First-principles data

According to r2SCAN+U, FeTaO₄ (I4₁md, tetragonal) has a shear modulus of 104 GPa and a Young's modulus of 271 GPa. Experiment gives SiC (phase not stated) a Young's modulus of 470 GPa (whisker). Experiment gives SiC (α, P63mc) a shear modulus of 179 GPa. At the r2SCAN+rVV10 level, 2H-SiC (P6₃mc, hexagonal) shows a shear modulus of 201 GPa and a Young's modulus of 467 GPa. At the r2SCAN level, TiTa₂W₃Ru₃Sn (P4/nmm, tetragonal) shows a shear modulus of 120 GPa and a Young's modulus of 311 GPa. At the r2SCAN+rVV10 level, Cs5SnAs2P (P21/c) shows a shear modulus of 7 GPa and a Young's modulus of 19 GPa. According to r2SCAN, Pt₅P₅HS₅Cl₂ (Cc, monoclinic) has a shear modulus of 23 GPa and a Young's modulus of 58 GPa. According to r2SCAN+rVV10, Tl2InGaTe4 (P42/mcm) has a shear modulus of 16 GPa and a Young's modulus of 41 GPa. According to r2SCAN+U+rVV10, Cr₃VO₆ (R32, rhombohedral) has a shear modulus of 100 GPa and a Young's modulus of 262 GPa. According to PBEsol, Dy3MgThS7 (Cm) has a shear modulus of 38 GPa and a Young's modulus of 100 GPa. At the r2SCAN level, Tb₃Al (Pm-3m, cubic) shows a shear modulus of 35 GPa and a Young's modulus of 86 GPa. According to r2SCAN, Ca₄MgS₅ (Immm, orthorhombic) has a shear modulus of 44 GPa and a Young's modulus of 107 GPa. According to r2SCAN+rVV10, MgSn₄Te₅ (I4/m, tetragonal) has a shear modulus of 29 GPa and a Young's modulus of 71 GPa. According to LDA, ErMgHg2 (Fm-3m) has a shear modulus of 31 GPa and a Young's modulus of 83 GPa. According to r2SCAN, BaSO₃ (R3m, rhombohedral) has a shear modulus of 15 GPa and a Young's modulus of 41 GPa. According to r2SCAN, Ga₂Al₃SeI₉ (P1, triclinic) has a shear modulus of 2 GPa and a Young's modulus of 6 GPa. At the r2SCAN level, Zn₃Se₂S (Cc, monoclinic) shows a shear modulus of 32 GPa and a Young's modulus of 83 GPa. At the r2SCAN+rVV10 level, Tl₂HgSiSe₄ (I-42m, tetragonal) shows a shear modulus of 13 GPa and a Young's modulus of 35 GPa.